First-principles data

With r2SCAN with spin-orbit coupling in second variation, we obtain for IrMn2 (space group I4/mmm) a K (r2SCAN) of 6.95 MJ/m³, a magnetic anisotropy energy (MAE) per magnetic atom calculated with the r²SCAN functional of 0.919 meV and a r2SCAN orbital moment on the atom with the largest magnetic moment of 0.030 Bohr magnetons.